{"compound": "TlLi3Se2", "space_group": "Cmme", "method": "PET-OMat-S (machine-learned potential)", "remark": "without LO-TO splitting", "maximum zone-center phonon frequency (no LO-TO splitting) [1/cm]": 488}
{"compound": "HgSnS3", "space_group": "R-3", "method": "DFT (LDA)", "effective mass of electrons [m0]": 0.08}